Calculated properties

Compound, Space group, Case, Theory, Maximum host-atom displacement Δr_max [Å]
CsVP2S7, C2, "neutral S vacancy (site 2 of 4), 33-atom cell", HSE06, 0.391
PtPdNi4, F-43m, "neutral H interstitial, 24-atom cell", r2SCAN, 0.100
Sc2MgGeO6, "R3, No. 146", "neutral native oxygen interstitial, supercell of 40 atoms", r2SCAN, 0.673
Ag2H2OFI, "P21, No. 4", "neutral silver vacancy (7-fold site), supercell of 28 atoms", PBEsol, 0.361
Sc2Se3, "C2/c, No. 15", "neutral native selenium interstitial, supercell of 30 atoms", r2SCAN, 1.153
Sn4GeSi9, "Cm, No. 8", "neutral oxygen interstitial, supercell of 42 atoms", r2SCAN, 1.704
CoCuBaF6, "C2, No. 5", "neutral native copper interstitial, supercell of 27 atoms", r2SCAN, 0.827
TiCaO3, "R-3, No. 148", "neutral oxygen vacancy, supercell of 40 atoms", HSE06, 0.110